pyrite-type O₂Sn, +0.5% uniaxial strain along [111] by PET-MAD-S 1.6 (machine-learned potential) (remark: without LO-TO splitting) => highest Γ-point phonon frequency 660 1/cm; vs experiment: unstrained O2Sn (rutile, P42/mnm): highest zone-centre phonon 782 cm⁻¹ (single crystal, B2g, Raman active)
ordered In₀.₈Al₀.₂As (Imm2) by PET-MAD-S 1.6 (machine-learned potential) (remark: without LO-TO splitting) => highest Γ-point phonon frequency 340 1/cm
MgPdPtSi (F-43m) by SevenNet-l3i5 (machine-learned potential) (remark: without LO-TO splitting) => highest Γ-point phonon frequency 272 1/cm
Ag₂CO₃ (P2₁/m), +1.5% biaxial strain in the (010) plane, other dimensions held by r2SCAN meta-GGA (remark: without LO-TO splitting) => highest Γ-point phonon frequency 1503 1/cm
GaRhS (Pmn2₁), -1% uniaxial strain along [010] by HSE06 hybrid DFT (remark: without LO-TO splitting) => highest Γ-point phonon frequency 426 1/cm
Nb₅W₂ (R-3m) by DFT (PBEsol) (remark: without LO-TO splitting) => highest Γ-point phonon frequency 243 1/cm
AlGeP (P3m1) by PET-MAD-S 1.6 (machine-learned potential) (remark: without LO-TO splitting) => highest Γ-point phonon frequency 440 1/cm
ordered Cd₀.₂Hg₀.₈S (I-4) by Stillinger-Weber (force field) (remark: without LO-TO splitting) => highest Γ-point phonon frequency 357 1/cm
Ag₃Pt (Pm-3m) by HSEsol (remark: without LO-TO splitting) => highest Γ-point phonon frequency 185 1/cm
Cu₂NbNi (Pmmn) by DFT (PBEsol) (remark: without LO-TO splitting) => highest Γ-point phonon frequency 263 1/cm
AlBaGaSe₄ (P4/nbm), +0.75% biaxial strain in the (001) plane by HSE06 hybrid DFT (remark: without LO-TO splitting) => highest Γ-point phonon frequency 402 1/cm
N₆Nb₃Ta₂Ti (P3m1) by PET-OMat-S (machine-learned potential) (remark: without LO-TO splitting) => highest Γ-point phonon frequency 642 1/cm
AlPt₂Ta (P4/mmm) by HSE06 hybrid DFT (remark: without LO-TO splitting) => highest Γ-point phonon frequency 306 1/cm
In₂Se₄Zn (P-42m) by HSE06 hybrid DFT (remark: without LO-TO splitting) => highest Γ-point phonon frequency 215 1/cm
Ga₂N₄SiZn (I-42m), on the lattice of ZnIn2SiN4 by r2SCAN meta-GGA (remark: without LO-TO splitting) => highest Γ-point phonon frequency 665 1/cm
LaRuSi₃ (I4mm) by HSE06 hybrid DFT (remark: without LO-TO splitting) => highest Γ-point phonon frequency 392 1/cm
CdSnSiO5 (C2/c), at 8 GPa by MACE-MPA-0 (machine-learned potential) (remark: without LO-TO splitting) => highest Γ-point phonon frequency 948 1/cm
ordered LaSn₀.₂₅Ge₀.₇₅ (Cm), -1% biaxial strain in the (010) plane by r2SCAN meta-GGA (remark: without LO-TO splitting) => highest Γ-point phonon frequency 170 1/cm
MgHg3Te4 (P3m1) by BLYP (remark: without LO-TO splitting) => highest Γ-point phonon frequency 238 1/cm
S₂TeZn₃ (P3m1) by Stillinger-Weber (force field) (remark: without LO-TO splitting) => highest Γ-point phonon frequency 445 1/cm
Ca₂ScSe₃ (Immm) by rVV10 (remark: without LO-TO splitting) => highest Γ-point phonon frequency 231 1/cm
Ba2SbO6 (Fm-3m) by MACE-MPA-0 (machine-learned potential) (remark: without LO-TO splitting) => highest Γ-point phonon frequency 586 1/cm
Ba2AlTaO6 (P4/mmm) by MACE-MPA-0 (machine-learned potential) (remark: without LO-TO splitting) => highest Γ-point phonon frequency 657 1/cm
Al3PAsSb (Cm), +6.75% shear strain between [010] and [001] by DFT (PBEsol) (remark: without LO-TO splitting) => highest Γ-point phonon frequency 414 1/cm